Q: What does binary-encounter-Bethe (BEB) theory on Hartree-Fock orbitals with an ωB97M-V threshold give for gaseous CrO2H2 (name: dihydridodioxochromium) (remark: not checked against measurements; its ionization threshold is unsure; Hartree-Fock's electronic state may differ from DFT's)?
A: The electron-impact total ionization cross section (TICS) at 15 eV is 0.282 Å², the electron-impact total ionization cross section (TICS) at 20 eV is 1.49 Å², the electron-impact total ionization cross section (TICS) at 30 eV is 3.52 Å², the electron-impact total ionization cross section (TICS) at 50 eV is 5.42 Å², the electron-impact total ionization cross section (TICS) at 70 eV is 6.07 Å² and the electron-impact total ionization cross section (TICS) at 100 eV is 6.28 Å².

Task: estimate the binary-encounter-Bethe (BEB) theory on Hartree-Fock orbitals with an ωB97M-V threshold result for gaseous SiHFCl2 (name: dichlorofluorosilane) (remark: not checked against measurements).
Answer: electron-impact total ionization cross section (TICS) at 15 eV 0.601 Å², electron-impact total ionization cross section (TICS) at 20 eV 2.62 Å², electron-impact total ionization cross section (TICS) at 30 eV 5.81 Å², electron-impact total ionization cross section (TICS) at 50 eV 8.60 Å², electron-impact total ionization cross section (TICS) at 70 eV 9.30 Å² and electron-impact total ionization cross section (TICS) at 100 eV 9.17 Å²

Q: What does binary-encounter-Bethe (BEB) theory on Hartree-Fock orbitals with an ωB97M-V threshold give for gaseous SeOF4 (name: tetrafluorooxoselenium) (remark: not checked against measurements)?
A: The electron-impact total ionization cross section (TICS) at 15 eV is 0.0799 Å², the electron-impact total ionization cross section (TICS) at 20 eV is 0.552 Å², the electron-impact total ionization cross section (TICS) at 30 eV is 2.63 Å², the electron-impact total ionization cross section (TICS) at 50 eV is 5.32 Å², the electron-impact total ionization cross section (TICS) at 70 eV is 6.59 Å² and the electron-impact total ionization cross section (TICS) at 100 eV is 7.26 Å².

Task: estimate the binary-encounter-Bethe (BEB) theory on Hartree-Fock orbitals with an ωB97M-V threshold result for gaseous SiH2F2 (name: difluorosilane) (remark: not checked against measurements).
Answer: electron-impact total ionization cross section (TICS) at 15 eV 0.180 Å², electron-impact total ionization cross section (TICS) at 20 eV 0.797 Å², electron-impact total ionization cross section (TICS) at 30 eV 2.46 Å², electron-impact total ionization cross section (TICS) at 50 eV 4.11 Å², electron-impact total ionization cross section (TICS) at 70 eV 4.73 Å² and electron-impact total ionization cross section (TICS) at 100 eV 4.92 Å²

Q: What does binary-encounter-Bethe (BEB) theory on Hartree-Fock orbitals with an ωB97M-V threshold give for gaseous InF3 (name: indium trifluoride) (remark: not checked against measurements)?
A: The electron-impact total ionization cross section (TICS) at 15 eV is 0.0549 Å², the electron-impact total ionization cross section (TICS) at 20 eV is 0.774 Å², the electron-impact total ionization cross section (TICS) at 30 eV is 2.53 Å², the electron-impact total ionization cross section (TICS) at 50 eV is 4.76 Å², the electron-impact total ionization cross section (TICS) at 70 eV is 5.80 Å² and the electron-impact total ionization cross section (TICS) at 100 eV is 6.36 Å².

Task: estimate the binary-encounter-Bethe (BEB) theory on Hartree-Fock orbitals with an ωB97M-V threshold result for gaseous TaHF4 (name: tetrafluorohydridotantalum) (remark: not checked against measurements; Hartree-Fock's electronic state may differ from DFT's).
Answer: electron-impact total ionization cross section (TICS) at 15 eV 0.154 Å², electron-impact total ionization cross section (TICS) at 20 eV 0.737 Å², electron-impact total ionization cross section (TICS) at 30 eV 3.03 Å², electron-impact total ionization cross section (TICS) at 50 eV 5.52 Å², electron-impact total ionization cross section (TICS) at 70 eV 6.66 Å² and electron-impact total ionization cross section (TICS) at 100 eV 7.25 Å²

Q: What does binary-encounter-Bethe (BEB) theory on Hartree-Fock orbitals with an ωB97M-V threshold give for gaseous BrF4 (name: bromine tetrafluoride) (remark: not checked against measurements)?
A: The electron-impact total ionization cross section (TICS) at 15 eV is 0.0664 Å², the electron-impact total ionization cross section (TICS) at 20 eV is 0.526 Å², the electron-impact total ionization cross section (TICS) at 30 eV is 2.51 Å², the electron-impact total ionization cross section (TICS) at 50 eV is 4.95 Å², the electron-impact total ionization cross section (TICS) at 70 eV is 6.08 Å² and the electron-impact total ionization cross section (TICS) at 100 eV is 6.66 Å².

Q: What does binary-encounter-Bethe (BEB) theory on Hartree-Fock orbitals with an ωB97M-V threshold give for gaseous CF3O (name: trifluoromethoxy radical) (remark: not checked against measurements)?
A: The electron-impact total ionization cross section (TICS) at 15 eV is 0.0236 Å², the electron-impact total ionization cross section (TICS) at 20 eV is 0.251 Å², the electron-impact total ionization cross section (TICS) at 30 eV is 1.67 Å², the electron-impact total ionization cross section (TICS) at 50 eV is 3.64 Å², the electron-impact total ionization cross section (TICS) at 70 eV is 4.60 Å² and the electron-impact total ionization cross section (TICS) at 100 eV is 5.15 Å².

Q: What does binary-encounter-Bethe (BEB) theory on Hartree-Fock orbitals with an ωB97M-V threshold give for gaseous MoO2F2 (name: difluorodioxomolybdenum) (remark: not checked against measurements; Hartree-Fock's electronic state may differ from DFT's)?
A: The electron-impact total ionization cross section (TICS) at 15 eV is 0.129 Å², the electron-impact total ionization cross section (TICS) at 20 eV is 0.938 Å², the electron-impact total ionization cross section (TICS) at 30 eV is 3.28 Å², the electron-impact total ionization cross section (TICS) at 50 eV is 5.83 Å², the electron-impact total ionization cross section (TICS) at 70 eV is 6.94 Å² and the electron-impact total ionization cross section (TICS) at 100 eV is 7.49 Å².

Task: estimate the binary-encounter-Bethe (BEB) theory on Hartree-Fock orbitals with an ωB97M-V threshold result for gaseous Ta(CF3)F4 (name: tetrafluoro(trifluoromethyl)tantalum) (remark: not checked against measurements; Hartree-Fock's electronic state may differ from DFT's).
Answer: electron-impact total ionization cross section (TICS) at 15 eV 0.159 Å², electron-impact total ionization cross section (TICS) at 20 eV 0.631 Å², electron-impact total ionization cross section (TICS) at 30 eV 3.70 Å², electron-impact total ionization cross section (TICS) at 50 eV 7.57 Å², electron-impact total ionization cross section (TICS) at 70 eV 9.47 Å² and electron-impact total ionization cross section (TICS) at 100 eV 10.6 Å²

Task: estimate the binary-encounter-Bethe (BEB) theory on Hartree-Fock orbitals with an ωB97M-V threshold result for gaseous C2HF5 (name: pentafluoroethane) (remark: not checked against measurements; its ionization threshold is unsure).
Answer: electron-impact total ionization cross section (TICS) at 15 eV 0.0672 Å², electron-impact total ionization cross section (TICS) at 20 eV 0.428 Å², electron-impact total ionization cross section (TICS) at 30 eV 2.52 Å², electron-impact total ionization cross section (TICS) at 50 eV 5.39 Å², electron-impact total ionization cross section (TICS) at 70 eV 6.77 Å² and electron-impact total ionization cross section (TICS) at 100 eV 7.55 Å²

Q: What does binary-encounter-Bethe (BEB) theory on Hartree-Fock orbitals with an ωB97M-V threshold give for gaseous CHF2O (name: difluoromethoxy radical) (remark: not checked against measurements)?
A: The electron-impact total ionization cross section (TICS) at 15 eV is 0.0385 Å², the electron-impact total ionization cross section (TICS) at 20 eV is 0.402 Å², the electron-impact total ionization cross section (TICS) at 30 eV is 1.80 Å², the electron-impact total ionization cross section (TICS) at 50 eV is 3.58 Å², the electron-impact total ionization cross section (TICS) at 70 eV is 4.39 Å² and the electron-impact total ionization cross section (TICS) at 100 eV is 4.81 Å².

Task: estimate the binary-encounter-Bethe (BEB) theory on Hartree-Fock orbitals with an ωB97M-V threshold result for gaseous BO (name: boron monoxide) (remark: not checked against measurements).
Answer: electron-impact total ionization cross section (TICS) at 15 eV 0.140 Å², electron-impact total ionization cross section (TICS) at 20 eV 0.788 Å², electron-impact total ionization cross section (TICS) at 30 eV 1.80 Å², electron-impact total ionization cross section (TICS) at 50 eV 2.70 Å², electron-impact total ionization cross section (TICS) at 70 eV 2.98 Å² and electron-impact total ionization cross section (TICS) at 100 eV 3.01 Å²

Q: What does binary-encounter-Bethe (BEB) theory on Hartree-Fock orbitals with an ωB97M-V threshold give for gaseous RhF6 (name: rhodium hexafluoride) (remark: not checked against measurements; its ionization threshold is unsure; Hartree-Fock's electronic state may differ from DFT's)?
A: The electron-impact total ionization cross section (TICS) at 15 eV is 0.0289 Å², the electron-impact total ionization cross section (TICS) at 20 eV is 0.538 Å², the electron-impact total ionization cross section (TICS) at 30 eV is 3.02 Å², the electron-impact total ionization cross section (TICS) at 50 eV is 6.32 Å², the electron-impact total ionization cross section (TICS) at 70 eV is 7.91 Å² and the electron-impact total ionization cross section (TICS) at 100 eV is 8.85 Å².

Q: What does binary-encounter-Bethe (BEB) theory on Hartree-Fock orbitals with an ωB97M-V threshold give for gaseous HfF2(OH)2 (name: difluorodihydroxohafnium) (remark: not checked against measurements; Hartree-Fock's electronic state may differ from DFT's)?
A: The electron-impact total ionization cross section (TICS) at 15 eV is 0.235 Å², the electron-impact total ionization cross section (TICS) at 20 eV is 1.48 Å², the electron-impact total ionization cross section (TICS) at 30 eV is 4.17 Å², the electron-impact total ionization cross section (TICS) at 50 eV is 6.92 Å², the electron-impact total ionization cross section (TICS) at 70 eV is 8.12 Å² and the electron-impact total ionization cross section (TICS) at 100 eV is 8.62 Å².

Task: estimate the binary-encounter-Bethe (BEB) theory on Hartree-Fock orbitals with an ωB97M-V threshold result for gaseous ZrF4(NCMe) (name: (acetonitrile)tetrafluorozirconium) (remark: not checked against measurements; its ionization threshold is unsure; Hartree-Fock's electronic state may differ from DFT's).
Answer: electron-impact total ionization cross section (TICS) at 15 eV 0.194 Å², electron-impact total ionization cross section (TICS) at 20 eV 1.73 Å², electron-impact total ionization cross section (TICS) at 30 eV 5.70 Å², electron-impact total ionization cross section (TICS) at 50 eV 9.89 Å², electron-impact total ionization cross section (TICS) at 70 eV 11.6 Å² and electron-impact total ionization cross section (TICS) at 100 eV 12.4 Å²

Task: estimate the binary-encounter-Bethe (BEB) theory on Hartree-Fock orbitals with an ωB97M-V threshold result for gaseous MnF4 (name: manganese tetrafluoride) (remark: not checked against measurements; its ionization threshold is unsure; Hartree-Fock's electronic state may differ from DFT's).
Answer: electron-impact total ionization cross section (TICS) at 15 eV 0.0317 Å², electron-impact total ionization cross section (TICS) at 20 eV 0.302 Å², electron-impact total ionization cross section (TICS) at 30 eV 2.11 Å², electron-impact total ionization cross section (TICS) at 50 eV 4.35 Å², electron-impact total ionization cross section (TICS) at 70 eV 5.43 Å² and electron-impact total ionization cross section (TICS) at 100 eV 6.08 Å²

Task: estimate the binary-encounter-Bethe (BEB) theory on Hartree-Fock orbitals with an ωB97M-V threshold result for gaseous TiHF3 (name: trifluorohydridotitanium) (remark: not checked against measurements; Hartree-Fock's electronic state may differ from DFT's).
Answer: electron-impact total ionization cross section (TICS) at 15 eV 0.188 Å², electron-impact total ionization cross section (TICS) at 20 eV 0.763 Å², electron-impact total ionization cross section (TICS) at 30 eV 2.63 Å², electron-impact total ionization cross section (TICS) at 50 eV 4.57 Å², electron-impact total ionization cross section (TICS) at 70 eV 5.43 Å² and electron-impact total ionization cross section (TICS) at 100 eV 5.87 Å²

Task: estimate the binary-encounter-Bethe (BEB) theory on Hartree-Fock orbitals with an ωB97M-V threshold result for gaseous HCN (name: hydrogen cyanide) (remark: not checked against measurements).
Answer: electron-impact total ionization cross section (TICS) at 15 eV 0.160 Å², electron-impact total ionization cross section (TICS) at 20 eV 0.861 Å², electron-impact total ionization cross section (TICS) at 30 eV 2.00 Å², electron-impact total ionization cross section (TICS) at 50 eV 3.06 Å², electron-impact total ionization cross section (TICS) at 70 eV 3.38 Å² and electron-impact total ionization cross section (TICS) at 100 eV 3.39 Å²

Q: What does binary-encounter-Bethe (BEB) theory on Hartree-Fock orbitals with an ωB97M-V threshold give for gaseous CHF2Cl (name: chlorodifluoromethane) (remark: not checked against measurements)?
A: The electron-impact total ionization cross section (TICS) at 15 eV is 0.342 Å², the electron-impact total ionization cross section (TICS) at 20 eV is 1.34 Å², the electron-impact total ionization cross section (TICS) at 30 eV is 3.36 Å², the electron-impact total ionization cross section (TICS) at 50 eV is 5.52 Å², the electron-impact total ionization cross section (TICS) at 70 eV is 6.30 Å² and the electron-impact total ionization cross section (TICS) at 100 eV is 6.52 Å².

Q: What does binary-encounter-Bethe (BEB) theory on Hartree-Fock orbitals with an ωB97M-V threshold give for gaseous GeF4(NH3) (name: amminetetrafluorogermanium) (remark: not checked against measurements)?
A: The electron-impact total ionization cross section (TICS) at 15 eV is 0.0806 Å², the electron-impact total ionization cross section (TICS) at 20 eV is 0.818 Å², the electron-impact total ionization cross section (TICS) at 30 eV is 3.57 Å², the electron-impact total ionization cross section (TICS) at 50 eV is 6.67 Å², the electron-impact total ionization cross section (TICS) at 70 eV is 8.01 Å² and the electron-impact total ionization cross section (TICS) at 100 eV is 8.63 Å².

Q: What does binary-encounter-Bethe (BEB) theory on Hartree-Fock orbitals with an ωB97M-V threshold give for gaseous SnF4(NH3) (name: amminetetrafluorotin) (remark: not checked against measurements)?
A: The electron-impact total ionization cross section (TICS) at 15 eV is 0.0771 Å², the electron-impact total ionization cross section (TICS) at 20 eV is 0.965 Å², the electron-impact total ionization cross section (TICS) at 30 eV is 3.86 Å², the electron-impact total ionization cross section (TICS) at 50 eV is 7.04 Å², the electron-impact total ionization cross section (TICS) at 70 eV is 8.38 Å² and the electron-impact total ionization cross section (TICS) at 100 eV is 8.98 Å².

Q: What does binary-encounter-Bethe (BEB) theory on Hartree-Fock orbitals with an ωB97M-V threshold give for gaseous HCOF (name: formyl fluoride) (remark: not checked against measurements)?
A: The electron-impact total ionization cross section (TICS) at 15 eV is 0.121 Å², the electron-impact total ionization cross section (TICS) at 20 eV is 0.571 Å², the electron-impact total ionization cross section (TICS) at 30 eV is 1.80 Å², the electron-impact total ionization cross section (TICS) at 50 eV is 3.21 Å², the electron-impact total ionization cross section (TICS) at 70 eV is 3.80 Å² and the electron-impact total ionization cross section (TICS) at 100 eV is 4.06 Å².

Q: What does binary-encounter-Bethe (BEB) theory on Hartree-Fock orbitals with an ωB97M-V threshold give for gaseous OsO4 (name: osmium tetroxide) (remark: not checked against measurements; its ionization threshold is unsure; Hartree-Fock's electronic state may differ from DFT's)?
A: The electron-impact total ionization cross section (TICS) at 15 eV is 0.328 Å², the electron-impact total ionization cross section (TICS) at 20 eV is 1.51 Å², the electron-impact total ionization cross section (TICS) at 30 eV is 4.21 Å², the electron-impact total ionization cross section (TICS) at 50 eV is 7.01 Å², the electron-impact total ionization cross section (TICS) at 70 eV is 8.10 Å² and the electron-impact total ionization cross section (TICS) at 100 eV is 8.53 Å².